DFT results

Calculations on a Ga atom (neighbours O at 1.82, 1.84 and 1.90 Å; H at 1.56 Å; nearest metal Zn at 3.09 Å; 1.56 Å from the defect) at interstitial H (charge -1; as H on metal; nearest metals Ga at 1.6 Å, Zn at 3.1 Å, Zn at 3.2 Å, Ga at 3.2 Å and Zn at 3.3 Å) in low-density a-InGaZnO4 (ρ = 5.24 g/cm³) with DFT (r2SCAN) (remark: not checked against measurements; a learned potential made the glass; usually not the lowest form at this charge; without the cell's charged background, about 0.2 eV higher per unit of positive charge; with the core hole its sign may differ) yield a Ga 1s BE shift (initial state only) vs. mean Ga BE of the defect-free film of -0.54 eV and an initial-state chemical shift of the Ga 1s XPS binding energy from the same atom's defect-free value of -0.36 eV.
Calculations on the Na–Cu pair (neutral atoms, isolated) (lowest electronic state found, relative to the separated-atom limit) with scalar-relativistic LDA (remark: not checked against measurements) yield an interaction energy at a separation of 0.45 Å of 849.4 eV, an interaction energy at a separation of 0.5 Å of 621.0 eV, an interaction energy at a separation of 0.6 Å of 353.8 eV, an interaction energy at a separation of 0.7 Å of 214.3 eV, an interaction energy at a separation of 0.8 Å of 131.9 eV and an interaction energy at a separation of 0.9 Å of 79.35 eV.
With hybrid DFT (HSE06), we obtain for an O vacancy (charge +1; the missing O was bonded to 3 In and 1 Ga; nearest metals In at 1.9 Å, In at 2.0 Å, Ga at 2.4 Å, In at 2.8 Å and Zn at 3.3 Å) in amorphous multicomponent oxide with In, Ga and Zn cations in a mole ratio of 2:1:1 (remark: not checked against measurements; a learned potential made the glass; it may ionize in a larger cell) a relative energy referenced to the average of the two adjacent charge states (if positive, not stable at any Fermi level) of 0.79 eV.
Calculations on the gas-phase reaction Ir(MeCp)(chd) + H2O → Ir(OH)(chd) + MeCpH (chd: 1,3-cyclohexadiene) with transition-state theory on ωB97M(2)//PBE0-D3(BJ) (remark: not checked against measurements; the saddle lies below the separated products; the barrier from the reactants' complex may be much higher) yield a log10(k′/s⁻¹), with k′ the pseudo-first-order rate constant at 100 Pa co-reactant and 200 °C of -16.7, a log10(k′/s⁻¹), with k′ the pseudo-first-order rate constant at 100 Pa co-reactant and 300 °C of -13.4 and a log10(k′/s⁻¹), with k′ the pseudo-first-order rate constant at 100 Pa co-reactant and 400 °C of -11.1.
With DLPNO-CCSD(T)/CBS//B3LYP-D4 plus ωB97M-V/SMD solvation with no outer waters and a literature proton hydration energy, we obtain for the acid ionization of [TiF(OH)3(H2O)2] to [TiF(OH)4]⁻ and H⁺ with loss of H2O in aqueous solution (remark: the same calculation in ωB97M-V/SMD missed its lab check; the method's mean absolute error on like measurements is 4.4 log units) a dissociation constant (pKa, 25 °C) of 6.3.
With HSE06 on r2SCAN geometries, we obtain for an O atom (bonded to 4 In; 3.89 Å from the defect) at an O vacancy holding two H (charge +2; as one H on metal and a hydroxyl; the missing O was bonded to 4 In; nearest metals In at 2.1 Å, In at 2.5 Å, In at 2.8 Å, In at 2.9 Å and In at 3.5 Å) in a-In2O3 (remark: such values missed their lab check; a learned potential made the glass) an oxygen-17 quadrupolar coupling C_Q of 3.67 MHz.
With r2SCAN+rVV10, we obtain for the tetragonal (P42/nmc) phase of HfO2 doped with Cd on 9.38% of cation sites, with 4.69% of the O sites vacant for charge compensation (0 GPa, Hf29Cd3O61 quasirandom supercell, single configuration) (remark: not checked against measurements; the tetragonal cell is distorted, and is tetragonal only on average) a polycrystalline bulk modulus in the Hill approximation of 212 GPa and a VRH shear modulus of 57 GPa.
With transition-state theory on r2SCAN+rVV10 (no better than guessing on published processes), we obtain for the initial uptake of bis(ethylcyclopentadienyl)ruthenium after the inhibitor 3-hexyne (100 Pa; a layer with a one-molecule gap in each cell wherever it stays) on bare Ru(0001) as against amorphous HfO2 with 6.7 × 10¹⁴ OH/cm² (10 Pa precursor partial pressure) (remark: this method missed its lab check on sticking probabilities; first steps on ideal surfaces, not a film's selectivity; one patch of a glass that a learned potential made; this approach missed its lab check on selectivity; uptake on Ru(0001) is rough) a lg of the substrate-to-substrate uptake rate ratio, Ru(0001) divided by HfO2, T = 250 °C of 8.4 and a lg of the substrate-to-substrate uptake rate ratio, Ru(0001) divided by HfO2, T = 350 °C of 7.0.
With r2SCAN on r2SCAN+rVV10 geometries, we obtain for a C atom (in C5H5Mg; bonded to H, 2 C and Mg; one of 5 alike) of reacted MgCp2 (split into C5H5Mg (on Al and Ru) and C5H5 (on Ru)) on bare RuAl(110) (coverage 1.00 per nm²) (remark: other products may be lower; a charge-transfer final state, so the main line may lie higher) a Bader atomic charge q(C) in the core-hole final state, hole charge counted of -1.29 e and a number of electrons gained by the adsorbate on core-hole formation from Bader analysis, which overestimates the charge transfer of 0.55.
Calculations on ThSi2-type YSi2 in I41/amd (r2SCAN structure) with LAK + Boltzmann transport with a constant mean free path (remark: the same calculation in r2SCAN missed its lab check) yield an effective carrier density derived from the magnitude of the averaged Hall coefficient at 295 K of 5.68 ×10²² cm⁻³ and a Hall mobility per nm of mean free path at 295 K of 0.874 cm² V⁻¹ s⁻¹.
With HSE06 on r2SCAN+rVV10 geometries, we obtain for the (Mg_Ti–V_O) defect associate at the 180° domain wall lying in the (100) plane of tetragonal BaTiO3 (with a and b clamped to SrTiO3, charge 0, defect at (0.5, 0.5, 0.5) and (0.5, 0.5, 0) of the non-polar parent's cell, one defect per 65 Å² of wall) (remark: not checked against measurements; the defect partly reverses its neighbours) a trapping energy of the defect at the domain wall, positive if attractive of 0.026 eV and an abs(E_domain 1 − E_domain 2) of the defect of 0.039 eV.
With r2SCAN-D4//PBE0-D3(BJ), we obtain for the gas-phase reaction SiH3(CH2tBu) → SiH2 + neopentane (remark: the same calculation in ωB97M-V missed its lab check) a ΔH‡ (298 K), one step of 267.7 kJ mol⁻¹.
Calculations on the gas-phase dissociation AlCl(SMe)⁺ → Al(SMe) + Cl⁺ with ωB97M-V//ωB97X-D3(BJ) (remark: not checked against measurements) yield a dissociation energy D_0 of 9.05 eV.
With ωB97M-V//PBE0-D3(BJ), we obtain for the gas-phase reaction SiF3(NiPr2) → SiF3(NHiPr) + propene (remark: not checked against measurements) a ΔH‡ (298 K), one step of 291.1 kJ mol⁻¹, a Gibbs free energy of activation at 298 K and 1 bar (one step) of 289 kJ mol⁻¹, a Gibbs free energy of activation at 500 K and 1 bar (one step) of 289 kJ mol⁻¹ and a Gibbs free energy of activation at 700 K and 1 bar (one step) of 288 kJ mol⁻¹.
With r2SCAN+rVV10, we obtain for P21/c-phase ZrO2 with an uncompensated oxygen-vacancy concentration of 1.56% of oxygen sites (lattice-matched to the (001) plane of the polar phase at 0% biaxial strain, in its own lowest-energy orientation, Zr32O63 supercell) a mass density ρ of 5.869 g cm⁻³ and an effective polar optical phonon frequency of 352 cm-1.
With transition-state theory on PBE0-D3(BJ), we obtain for the gas-phase reaction BCl2(OEt) → BHCl2 + MeCHO (remark: not checked against measurements) a log10 of the HPL rate constant k∞ in s⁻¹ at 200 °C of -12.5, a log10 of the HPL rate constant k∞ in s⁻¹ at 300 °C of -8.0 and a log10 of the HPL rate constant k∞ in s⁻¹ at 400 °C of -4.8.
Calculations on a C dopant on an Al site in AlN (aluminum nitride) (charge 0, spin 1/2, about Cs symmetry, nucleus: N with 1 C at 1.48 Å and 3 Al at 1.94 to 2.03 Å, 1.48 Å from the atom with the most spin) with PBEsol on HSE06 geometries yield an isotropic ¹⁴N hfcc of -2.29 MHz, a ¹⁴N anisotropic hyperfine constant b (A∥ = a + 2b) of 1.90 MHz, an e²Qq/h (¹⁴N) of 3.03 MHz and a Voronoi spin population of the atom of 0.039 electrons.
Calculations on [001](110) slip in intermetallic RuGa in Pm-3m, no. 221 with DFT (r2SCAN) (remark: not checked against measurements; this method probably overstates the magnetism) yield an unstable SFE with out-of-plane relaxation only of 724 mJ/m², a normalised shear displacement at the peak of the γ-line, out-of-plane relaxation only of 0.5 and a maximum restoring stress, relaxation along the plane normal only of 10.15 GPa.
With a collision-limit estimate on PBE0-D3(BJ), we obtain for the gas-phase reaction CoCp(vtms)(CO) → CoCp(vtms) + CO (vtms: vinyltrimethylsilane) (remark: not checked against measurements; the functionals disagree widely) an upper bound on log10(k∞/s⁻¹) at 200 °C of 8.2, an upper bound on log10(k∞/s⁻¹) at 300 °C of 10.1 and an upper bound on log10(k∞/s⁻¹) at 400 °C of 11.5.
With ωB97M-V//ωB97X-D3(BJ), we obtain for the gas-phase dissociation CH2NHMe → MeN=CH2 + H (parent molecule: methylaminomethyl radical) (remark: not checked against measurements) a bond dissociation energy D_0 of 1.51 eV.
With RPBE, we obtain for a supported Cu_2 cluster on bare TiN(111), Ti-terminated (lowest-energy isomer identified, without surface reaction) (remark: the same calculation in r2SCAN+rVV10 missed its lab check; the program warned about an electronic state; the slab's magnetism may be an artefact) a binding energy per atom relative to isolated adatoms (positive = bound) of 0.07 eV, a single-atom removal energy, referenced to an isolated adatom on the surface of 0.14 eV, an E/atom above the bulk metal of -0.13 eV and an average energy per atom needed to remove all atoms of the cluster from the surface to vacuum as free atoms of 3.17 eV.
With DFT (r2SCAN), we obtain for an O atom (bonded to 2 Ga and 1 Zn; 3.69 Å from the defect) at an O vacancy holding two H (charge 0; as two H on metals; the missing O was bonded to 1 Ga and 3 Zn; nearest metals Ga at 1.8 Å, Zn at 2.0 Å, Zn at 2.2 Å, Zn at 2.2 Å and Ga at 3.0 Å) in amorphous multicomponent oxide with In, Ga and Zn cations in a mole ratio of 1:3:2 (remark: not checked against measurements; a learned potential made the glass; with the core hole its sign may differ) an O 1s BE shift (initial state only) vs. mean O BE of the defect-free film of -0.21 eV and an initial-state chemical shift of the O 1s XPS binding energy from the same atom's defect-free value of 0.00 eV.
Calculations on a-InGaZnO (In:Ga:Zn = 4:1:1) with one O atom replaced by N (on a threefold-coordinated O site with In neighbors at 2.11, 2.11 and 2.11 Å in the pristine host) with DD-PBE0 (remark: a learned potential made the glass; not checked against measurements, and a related check on crystals missed; one site in one model; may include the glass's own relaxation) yield a trap depth Ec − Et (-/+) of 1.22 eV and a trap level Et − Ev (-/+) of 1.76 eV.
With one-shot HSE06 on r2SCAN+rVV10 orbitals and geometries, we obtain for a freestanding (001)-oriented monoclinic Hf0.5Zr0.5O2 (P21/c) thin film with a thickness of 6 cation layers (interleaved Hf and Zr planes, top and bottom surfaces each with 4 H2O adsorbed per 27 Å² cell) (remark: not checked against measurements; some molecules are loosely bound and turn easily; sensitive to the arrangement of H; the k-mesh can miss a band edge) an ionization energy of the surface with the higher vacuum level of 7.58 eV, an ionization energy of the surface with the lower vacuum level of 6.14 eV, an electron affinity (EA) at the higher-vacuum-level face of 2.21 eV, a depth of the conduction band minimum below the lower of the two surface vacuum levels of 0.78 eV and a calculated E_gap (counting any surface states) of 5.37 eV.